DFT results

When SrCaZnSb2 [Cmc2_1] is calculated with r2SCAN+rVV10, the Zn–Sb nearest-neighbor distance is 2.72 Å, the Ca–Sb nearest-neighbor distance is 3.12 Å and the Sr–Sb nearest-neighbor distance is 3.31 Å. When Rb2LiCu3F12 [R-3m] is calculated with r²SCAN, the Cu–F nearest-neighbor distance is 1.84 Å, the Li–F nearest-neighbor distance is 2.01 Å and the Rb–F nearest-neighbor distance is 2.92 Å. We ran r²SCAN on Zn2Al2S5 [P21] and found that its Al–S nearest-neighbor distance is 2.23 Å and its Zn–S nearest-neighbor distance is 2.28 Å. We ran r2SCAN+rVV10 on Cs3PuCl7 [Cm] and found that its Pu–Cl nearest-neighbor distance is 2.58 Å and its Cs–Cl nearest-neighbor distance is 3.36 Å. We ran r2SCAN+U on LiFeF3 [P2_1/m] and found that its Li–F nearest-neighbor distance is 1.90 Å and its Fe–F nearest-neighbor distance is 2.00 Å. We ran r²SCAN on FeRh4AgGa2 [P4/mmm] and found that its Fe–Rh nearest-neighbor distance is 2.58 Å, its Rh–Ga nearest-neighbor distance is 2.58 Å and its Rh–Ag nearest-neighbor distance is 2.68 Å. We ran r2SCAN+rVV10 on RbPdThS3 [P2_1/m] and found that its Pd–S nearest-neighbor distance is 2.34 Å, its Th–S nearest-neighbor distance is 2.74 Å and its Rb–S nearest-neighbor distance is 3.40 Å. When MnRhAsO6 [P-31c] is calculated with r2SCAN+U, the As–O nearest-neighbor distance is 1.84 Å, the Rh–O nearest-neighbor distance is 1.96 Å and the Mn–O nearest-neighbor distance is 2.10 Å. We ran r²SCAN on ScTi4Ir5 [P4/mmm] and found that its Ti–Ir nearest-neighbor distance is 2.62 Å and its Sc–Ir nearest-neighbor distance is 2.86 Å. We ran r²SCAN on LaPd [Pnma] and found that its La–Pd nearest-neighbor distance is 3.03 Å. We ran r²SCAN on Sr2Pd4GeAs3 [P-4m2] and found that its Pd–As nearest-neighbor distance is 2.51 Å, its Pd–Ge nearest-neighbor distance is 2.55 Å and its Sr–As nearest-neighbor distance is 3.34 Å. When LaY [Pmmn] is calculated with r²SCAN, the La–Y nearest-neighbor distance is 3.66 Å.